First-principles data

Formula & Symmetry & Method & Remark & Formation energy [eV per atom] \\
\hline
SnCd$_3$Zn$_4$O$_8$ & Cm & DFT-PBEsol & - & -1.24 \\
CaSnF4 & P4/nmm & DFT (LDA) & doubtful: it includes the strain energy of another functional's geometry & -3.22 \\